Calculated properties

- gas-phase dissociation ZnEt(OSiMe3)⁺ → ZnEt + OSiMe3⁺ (rearranged): ωB97M-V//ωB97X-D3(BJ) (remark: not checked against measurements) energy of dissociation at 0 K 1.78 eV
- the gas-phase dissociation SiCl3(OiPr)⁻ → SiCl3⁻ + OiPr: ωB97M-V//ωB97X-D3(BJ) (remark: not checked against measurements) energy of dissociation at 0 K 2.44 eV
- gas-phase dissociation HfF4(thf)⁻ → HfF4⁻ + THF, thf: tetrahydrofuran: ωB97M-V//ωB97X-D3(BJ) (remark: not checked against measurements; the ion is at best metastable; a dipole-bound anion wouldn't show in this basis) energy of dissociation at 0 K 0.27 eV
- the gas-phase dissociation HfCpF⁻ → HfCp⁻ + F: ωB97M-V//ωB97X-D3(BJ) (remark: not checked against measurements) energy of dissociation at 0 K 7.23 eV
- the gas-phase dissociation BaCl2⁺ → BaCl⁺ + Cl: ωB97M-V//ωB97X-D3(BJ) (remark: not checked against measurements) energy of dissociation at 0 K 1.06 eV
- the gas-phase dissociation SnH2(NHMe2)⁻ (in loosely held pieces) → SnH(NHMe2)⁻ (as loosely held pieces) + H: ωB97M-V//ωB97X-D3(BJ) (remark: not checked against measurements) energy of dissociation at 0 K 2.67 eV
- gas-phase dissociation GeF4(SMe2)⁺ (in loosely held pieces) → GeF4⁺ + Me2S: ωB97M-V//ωB97X-D3(BJ) (remark: not checked against measurements) energy of dissociation at 0 K 6.31 eV
- the gas-phase dissociation InMeBr⁺ → InBr⁺ + CH3: ωB97M-V//ωB97X-D3(BJ) (remark: not checked against measurements) energy of dissociation at 0 K 3.03 eV
- gas-phase dissociation ZrF4(NHMe2)⁺ (in loosely held pieces) → ZrF4⁺ + HNMe2: ωB97M-V//ωB97X-D3(BJ) (remark: not checked against measurements) energy of dissociation at 0 K 6.03 eV
- gas-phase dissociation nPrNH2⁺ → NH2CH2CH2 + CH3⁺, parent molecule: propylamine: ωB97M-V//ωB97X-D3(BJ) (remark: not checked against measurements) energy of dissociation at 0 K 4.90 eV
- gas-phase dissociation ZrCp(NH2)3⁻ → ZrCp(NH2)2 + NH2⁻: ωB97M-V//ωB97X-D3(BJ) (remark: not checked against measurements; more diffuse functions might bind the anion more; the ion is at best metastable) energy of dissociation at 0 K 2.93 eV
- gas-phase dissociation AlH2(NHtBu)⁺ → AlH(NHtBu)⁺ + H: ωB97M-V//ωB97X-D3(BJ) (remark: not checked against measurements) energy of dissociation at 0 K 1.42 eV
- gas-phase dissociation MoO2(OEt)⁺ → MoO(OEt) + O⁺: ωB97M-V//ωB97X-D3(BJ) (remark: not checked against measurements) energy of dissociation at 0 K 11.38 eV
- removal of a neutral H2O fragment from Ru(CO)3(OH2)⁺ in vacuum to leave Ru(CO)3⁺: ωB97M-V//ωB97X-D3(BJ) (remark: not checked against measurements; far from the other functionals) energy of dissociation at 0 K 1.49 eV
- unimolecular decomposition CuF(OH)⁻ → OH + CuF⁻ in vacuum: ωB97M-V//ωB97X-D3(BJ) (remark: not checked against measurements; the double hybrid and the other functionals disagree) energy of dissociation at 0 K 4.56 eV
- SiH3⁻ loss from Ge(SiH3)4⁻ to form Ge(SiH3)3 in the gas phase: ωB97M-V//ωB97X-D3(BJ) (remark: not checked against measurements) energy of dissociation at 0 K 1.75 eV
- gas-phase reaction B(SiH3)Cl2⁻ → B(SiH3)Cl⁻ + Cl: ωB97M-V//ωB97X-D3(BJ) (remark: not checked against measurements; a ground state's spin is unsure) energy of dissociation at 0 K 5.03 eV
- gas-phase dissociation InCl2(NMe3)⁺ → InCl2 + NMe3⁺: ωB97M-V//ωB97X-D3(BJ) (remark: not checked against measurements) energy of dissociation at 0 K 2.18 eV
- S loss from MoSF⁺ to give MoF⁺ in the gas phase: ωB97M-V//ωB97X-D3(BJ) (remark: not checked against measurements; unsure, as CCSD(T) disagrees) energy of dissociation at 0 K 3.87 eV
- cleavage of free WH2F⁺ into WH2 and F with the charge retained on the F fragment: ωB97M-V//ωB97X-D3(BJ) (remark: not checked against measurements) energy of dissociation at 0 K 14.79 eV
- the gas-phase dissociation Rh(MeCp)(CO)2⁻ → Rh(MeCp)(CO)⁻ + CO: ωB97M-V//ωB97X-D3(BJ) (remark: not checked against measurements) energy of dissociation at 0 K 1.16 eV
- gas-phase dissociation PH(tBu)⁻ → PH⁻ + tBu: ωB97M-V//ωB97X-D3(BJ) (remark: not checked against measurements) energy of dissociation at 0 K 2.69 eV
- Ti(SH)3⁺ → SH⁺ + Ti(SH)2 (gas phase): ωB97M-V//ωB97X-D3(BJ) (remark: not checked against measurements; unsure, as CCSD(T) disagrees) energy of dissociation at 0 K 5.66 eV
- the gas-phase dissociation Hthd⁻ → (CH3)3CC(O)CHC(OH)C(CH2)(CH3)2⁻ (rearranged) + H, parent molecule: 2,2,6,6-tetramethyl-3,5-heptanedione (enol): ωB97M-V//ωB97X-D3(BJ) (remark: not checked against measurements; more diffuse functions might bind the anion more; the ion is at best metastable; a dipole-bound anion wouldn't show in this basis) energy of dissociation at 0 K 1.52 eV
- gas-phase dissociation Ir(acac)(C2H4)⁺ → Ir(C2H4)⁺ + acac, acac: acetylacetonato: ωB97M-V//ωB97X-D3(BJ) (remark: not checked against measurements) energy of dissociation at 0 K 4.32 eV
- the gas-phase dissociation Mn(O2CH)2⁻ → Mn(O2CH) + O2CH⁻: ωB97M-V//ωB97X-D3(BJ) (remark: not checked against measurements; a ground state's spin is unsure) energy of dissociation at 0 K 1.98 eV
- gas-phase dissociation Ge(OH)(hfac)⁻ → Ge(hfac) + OH⁻, hfac: hexafluoroacetylacetonato: ωB97M-V//ωB97X-D3(BJ) (remark: not checked against measurements) energy of dissociation at 0 K 4.27 eV
- the gas-phase dissociation MoO2Cl(NH2)⁺ → MoO2Cl + NH2⁺: ωB97M-V//ωB97X-D3(BJ) (remark: not checked against measurements) energy of dissociation at 0 K 4.60 eV
- gas-phase fragmentation of the GeF2(OH)2⁻ anion to F⁻ and neutral GeF(OH)2: ωB97M-V//ωB97X-D3(BJ) (remark: not checked against measurements) energy of dissociation at 0 K 2.79 eV
- gas-phase dissociation MoOCl(OEt)⁻ → MoOCl + OEt⁻: ωB97M-V//ωB97X-D3(BJ) (remark: not checked against measurements) energy of dissociation at 0 K 4.11 eV
- gas-phase dissociation SiCl3(OiPr)⁺ → SiCl2(OiPr) + Cl⁺: ωB97M-V//ωB97X-D3(BJ) (remark: not checked against measurements) energy of dissociation at 0 K 7.79 eV
- gas-phase dissociation Sn(SiMe3)Cl3⁺ → Sn(SiMe3)Cl2⁺ + Cl: ωB97M-V//ωB97X-D3(BJ) (remark: not checked against measurements) energy of dissociation at 0 K 1.64 eV